First-principles data

Task: estimate the r2SCAN result for Ho6Bi2ON (Fm-3m).
Answer: crystal density 11.04 g/cm³, signed distance to the hull of all other phases (positive above) 249 meV atom⁻¹ and N(EF) 0.95 per eV per atom

Q: What does PBE give for intermetallic LaPt2Sn (P6_3/mmc)?
A: The crystal density is 11.99 g/cm³, the signed distance to the hull of all other phases (positive above) is 40 meV atom⁻¹, the E_coh is 5.55 eV/atom and the N(EF) is 0.54 per eV per atom.

Q: What does r2SCAN give for ZnMo2O4 (zinc molybdenum oxide) (Fd-3m)?
A: The crystal density is 6.60 g/cm³.

Q: What does PBE give for CsMoTeO6 (Imma)?
A: The crystal density is 5.16 g/cm³, the signed distance to the hull of all other phases (positive above) is 81 meV atom⁻¹, the E_coh is 4.71 eV/atom and the N(EF) is 0.12 per eV per atom.

Q: What does r2SCAN give for GdBi2O4F (P4/mmm)?
A: The crystal density is 8.69 g/cm³, the signed distance to the hull of all other phases (positive above) is 40 meV atom⁻¹ and the E_coh is 4.91 eV/atom.

Q: What does r2SCAN give for Ni6BeP2 (P-62m)?
A: The crystal density is 7.59 g/cm³, the E_coh is 4.73 eV/atom and the N(EF) is 0.331 per eV per atom.

Experiment gives Ni2AlO2(BO3) (Pbam) a density of 4.65 g/cm³ (X-ray density, X-ray diffraction).
Q: What does r2SCAN+U give for Ni2AlO2(BO3) (Pbam)?
A: The crystal density is 4.87 g/cm³ and the signed distance to the hull of all other phases (positive above) is -24 meV atom⁻¹.

Measurements on LaN (Fm-3m) find a cohesive energy of 289 kcal/mol (six-coordinate structure). Measurements on LaN (cubic, Fm-3m) find a density of 6.9 g/cm³ (theoretical).
Task: estimate the PBE result for LaN (lanthanum nitride) (P6_3/mmc).
Answer: crystal density 5.88 g/cm³, signed distance to the hull of all other phases (positive above) 34 meV atom⁻¹ and E_coh 6.01 eV/atom

Task: estimate the PBE result for intermetallic LiRuSn4 (I4/mcm).
Answer: crystal density 7.61 g/cm³, signed distance to the hull of all other phases (positive above) -30 meV atom⁻¹, E_coh 3.75 eV/atom and N(EF) 0.42 per eV per atom

Q: What does PBE give for KIrSe2 (P63/mmc)?
A: The crystal density is 6.86 g/cm³ and the E_coh is 3.98 eV/atom.

Experimentally, V2O3F (rutile, P42/mnm) has a density of 4.57 g/cm³ (X-ray density, X-ray cell).
Task: estimate the r2SCAN+U result for V2O3F (Pc).
Answer: crystal density 4.55 g/cm³

Q: What does r2SCAN+rVV10 give for TiVO3 (R3c)?
A: The crystal density is 4.81 g/cm³, the signed distance to the hull of all other phases (positive above) is -32 meV atom⁻¹ and the E_coh is 6.72 eV/atom.

Task: estimate the r2SCAN+U result for Li2CoTiO4 (lithium cobalt titanium oxide) (C2).
Answer: crystal density 4.27 g/cm³ and signed distance to the hull of all other phases (positive above) 42 meV atom⁻¹

Q: What does r2SCAN give for intermetallic NaInSn2 (P2_12_12_1)?
A: The crystal density is 5.19 g/cm³, the signed distance to the hull of all other phases (positive above) is 3 meV atom⁻¹ and the E_coh is 2.70 eV/atom.

Q: What does r2SCAN give for XA-type Fe2NiAl?
A: The crystal density is 7.07 g/cm³, the signed distance to the hull of all other phases (positive above) is 50 meV atom⁻¹, the E_coh is 4.68 eV/atom and the N(EF) is 0.31 per eV per atom.

Q: What does r2SCAN+U give for NiMnGeO4 (Imma)?
A: The crystal density is 5.61 g/cm³ and the signed distance to the hull of all other phases (positive above) is 13 meV atom⁻¹.

Task: estimate the r2SCAN result for NaCo3H6 (C2/m).
Answer: crystal density 3.72 g/cm³, signed distance to the hull of all other phases (positive above) 31 meV atom⁻¹, E_coh 3.00 eV/atom and N(EF) 0.08 per eV per atom

Task: estimate the PBE result for intermetallic ThPd2Al3 (P6/mmm) (non-spin-polarized).
Answer: crystal density 7.92 g/cm³, E_coh 4.85 eV/atom and N(EF) 0.35 per eV per atom

Task: estimate the BEEF-vdW result for LiAgMnS2 (lithium silver manganese sulfide) (Fdd2).
Answer: crystal density 3.92 g/cm³

Q: What does PBE give for Na3YBr6 (sodium yttrium bromide) (C2/m)?
A: The crystal density is 3.23 g/cm³, the signed distance to the hull of all other phases (positive above) is 14 meV atom⁻¹ and the E_coh is 3.28 eV/atom.

Task: estimate the r2SCAN+rVV10 result for Na2CdS2 (sodium cadmium sulfide) (Pbcn).
Answer: crystal density 3.16 g/cm³, signed distance to the hull of all other phases (positive above) 30 meV atom⁻¹ and E_coh 3.03 eV/atom

Task: estimate the r2SCAN+rVV10 result for Rb2TeSe4 (Cmcm).
Answer: crystal density 4.59 g/cm³, signed distance to the hull of all other phases (positive above) -27 meV atom⁻¹ and E_coh 2.89 eV/atom

Q: What does r2SCAN give for KZn2Sb2 (potassium zinc antimonide) (P-3m1)?
A: The crystal density is 4.84 g/cm³, the signed distance to the hull of all other phases (positive above) is 43 meV atom⁻¹, the E_coh is 2.08 eV/atom and the N(EF) is 0.39 per eV per atom.

Q: What does r2SCAN give for KPd3BiS2 (potassium palladium bismuth sulfide) (R-3m)?
A: The crystal density is 6.73 g/cm³, the signed distance to the hull of all other phases (positive above) is 140 meV atom⁻¹, the E_coh is 3.55 eV/atom and the N(EF) is 0.19 per eV per atom.

Q: What does r2SCAN+U give for LiCrVO4F (P-1)?
A: The crystal density is 3.45 g/cm³ and the signed distance to the hull of all other phases (positive above) is 27 meV atom⁻¹.

Task: estimate the r2SCAN result for NaSrFeH6 (sodium strontium iron hydride) (F-43m).
Answer: crystal density 2.94 g/cm³, signed distance to the hull of all other phases (positive above) 29 meV atom⁻¹ and E_coh 2.75 eV/atom

Q: What does PBE give for UPt4In (F-43m)?
A: The crystal density is 16.90 g/cm³, the signed distance to the hull of all other phases (positive above) is 71 meV atom⁻¹, the E_coh is 5.71 eV/atom and the N(EF) is 1.22 per eV per atom.

Q: What does r2SCAN+U+rVV10 give for Cs2VBr6 (cesium vanadium bromide) (I4/mmm)?
A: The crystal density is 4.47 g/cm³ and the signed distance to the hull of all other phases (positive above) is 4 meV atom⁻¹.

Task: estimate the r2SCAN+rVV10 result for RbThSbSe (R3m).
Answer: crystal density 5.98 g/cm³, signed distance to the hull of all other phases (positive above) 62 meV atom⁻¹ and E_coh 4.54 eV/atom

Q: What does PBE give for V3MoC4 (vanadium molybdenum carbide) (Pm-3m)?
A: The crystal density is 6.57 g/cm³, the signed distance to the hull of all other phases (positive above) is 141 meV atom⁻¹, the E_coh is 7.02 eV/atom and the N(EF) is 0.58 per eV per atom.

Task: estimate the r2SCAN result for CsMgScF6 (cesium magnesium scandium fluoride) (Imma).
Answer: crystal density 3.57 g/cm³, signed distance to the hull of all other phases (positive above) -19 meV atom⁻¹ and E_coh 5.19 eV/atom

Task: estimate the PBE result for Sc2CoSi2 (scandium cobalt silicide) (C2/m).
Answer: crystal density 4.22 g/cm³, signed distance to the hull of all other phases (positive above) 3 meV atom⁻¹, E_coh 5.32 eV/atom and N(EF) 0.72 per eV per atom